We ran r2SCAN+rVV10 on TiZrTe4 [P2/m] ((100) biaxial strain, ε = -1.2%) and found that its calculated energy band gap is 0.00 eV.

When Mo5NbTi2 [P4_2/mmc] is calculated with PET-OMAD-S (machine-learned potential), the formation energy is -0.09 eV/atom.

When 1T'-TaTe2 [C2/m] (-3% biaxial strain in the (100) plane) is calculated with rev-vdW-DF2, the near-Fermi-level density of states (DOS, window half-width ≈ 0.2 eV) is 0.372 states/eV per atom, the energy relative to the unstrained structure is 12.49 meV/atom and the avg. in-plane stress (+ = tension) is -2.721 GPa.

We ran HSE06 hybrid DFT on AlSn5Co6 [Cmmm] ((010) biaxial strain, ε = +3.6%) and found that its near-Fermi-level density of states (DOS, window half-width ≈ 0.4 eV) is 0.214 states/eV per atom, its spin polarization near E_F is 13.72 % and its maximum atom-resolved spin moment is 1.229 Bohr magnetons.

We ran r2SCAN meta-GGA on NbV5Ta [P-1] (pressurized to 5 GPa) and found that its volume per atom is 14.3 Å3/atom.

We ran optB88-vdW on Al4Co3Ir [P4/mmm] and found that its volume per atom is 12.3 Å3/atom.

When GaCoLuO4 [Cm] is calculated with HSE06 hybrid DFT, the calculated energy band gap is 3.03 eV.

We ran DFT (PBEsol) on Mo2TaB2 [P4/mbm] ((001) biaxial strain, ε = +0.8%) and found that its calculated energy band gap is 0.00 eV.

When Ti2SiGe [Pmmm] (strained +3% in shear between [001] and [100]) is calculated with DFT-LDA, the near-Fermi-level density of states (DOS, window half-width ≈ 0.2 eV) is 0.579 states/eV per atom, the avg. Fermi velocity v_F is 3.765 10⁵ m/s, the energy relative to the unstrained structure is 2.453 meV/atom and the shearing stress is 1.808 GPa.

We ran r2SCAN+rVV10 on Ga3Al5Co6 [Pm] (Pm chemical order, 58% hetero-pairs) (remark: doubtful: it includes the strain energy of another functional's geometry) and found that its ΔE relative to the Pm ordered structure (75% unlike pairs) is 2.506 meV/atom.

We ran r2SCAN meta-GGA on CaGeC2O6 [R-3] (same cell size and shape as CaSnC2O6) and found that its photon energy at which the absorption coefficient reaches 10 μm⁻¹ is 4.131 eV, its R at 589 nm is 10.18 %, its real part of the complex refractive index at 589 nm is 1.937, its extinction coefficient k at 589 nm is 0.000, its real part of the complex refractive index at 193 nm is 1.883 and its extinction coefficient k at 193 nm is 0.862.

We ran r2SCAN meta-GGA on Na2BaSiSe4 [I-42m] and found that its electron effective mass is 0.45 m0.